Calculated properties

When the reaction [C4H9S]* + Ru(chd)(CO)3 → [C4H9S]Ru(chd)(CO)2* + CO (Ru(chd)(CO)3 = tricarbonyl(1,3-cyclohexadiene)ruthenium) at a full inhibitor layer of butanethiol (bound by BuSH → C4H9S* + ½ H2; 5.7 per nm²) on bare Ru(0001) (1.57 nm² cell, gas at 10 Pa) is calculated with transition-state theory on r2SCAN+rVV10 (remark: not checked against measurements; from a constrained structure, not a true saddle; the final products' energy is unknown; with estimated vibrations), the log10 of the site-normalised net rate (s⁻¹) at 150 °C, parallel reactions not considered is -74.9, the log10 of the site-normalised net rate (s⁻¹) at 250 °C, parallel reactions not considered is -61.4 and the log10 of the site-normalised net rate (s⁻¹) at 350 °C, parallel reactions not considered is -52.1.
When the reaction O-H* + Hf(NMe2)4 → O-Hf(NMe2)3* + HNMe2 (Hf(NMe2)4 = tetrakis(dimethylamido)hafnium) at a full inhibitor layer of 3-hexyne (bound by hexyne + H* → C6H11*; 2.8 per nm²), less one molecule per cell, on model native oxide of Cu: Cu2O(100), bridging OH coverage 5.6 per nm² (supercell area 1.43 nm², p_gas = 10 Pa) is calculated with transition-state theory on rev-vdW-DF2//r2SCAN+rVV10 (remark: not checked against measurements; with estimated vibrations), the log10 of the site-normalised net rate (s⁻¹) at 150 °C, parallel reactions not considered is -7.3, the log10 of the site-normalised net rate (s⁻¹) at 250 °C, parallel reactions not considered is -7.2 and the log10 of the site-normalised net rate (s⁻¹) at 350 °C, parallel reactions not considered is -7.1.
When the reaction HfCpCl3 → HfCl3* + C5H5* (HfCpCl3 = trichloro(cyclopentadienyl)hafnium) at a full inhibitor layer of butanethiol (bound by BuSH → C4H9S* + ½ H2; 6.1 per nm²) on bare Cu(111) (1.48 nm² cell, gas at 10 Pa) is calculated with transition-state theory on optB88-vdW//r2SCAN+rVV10 (remark: not checked against measurements; a surface atom is drawn up, over an unknown barrier; from a constrained structure, not a true saddle; its electronic state is in doubt; the final products' energy is unknown; with estimated vibrations), the log10 of the site-normalised net rate (s⁻¹) at 150 °C, parallel reactions not considered is -44.7, the log10 of the site-normalised net rate (s⁻¹) at 250 °C, parallel reactions not considered is -36.4 and the log10 of the site-normalised net rate (s⁻¹) at 350 °C, parallel reactions not considered is -30.7.
We ran transition-state theory on r2SCAN+rVV10 on the reaction Ru(tmm)(CO)3 → C7H5O3Ru* + H* (by C-H scission; Ru(tmm)(CO)3 = tricarbonyl(trimethylenemethane)ruthenium) at a full inhibitor layer of butanethiol (bound by BuSH → C4H9S* + ½ H2; 6.1 per nm²) on Co (0001), bare (supercell area 1.47 nm², p_gas = 10 Pa) (remark: not checked against measurements; from a constrained structure, not a true saddle; the final products' energy is unknown; the inhibitors move aside, over an unknown barrier; the top may be a constrained point on the way into the layer; with estimated vibrations) and found that its log10 of the site-normalised net rate (s⁻¹) at 150 °C, parallel reactions not considered is -74.7, its log10 of the site-normalised net rate (s⁻¹) at 250 °C, parallel reactions not considered is -60.7 and its log10 of the site-normalised net rate (s⁻¹) at 350 °C, parallel reactions not considered is -51.1.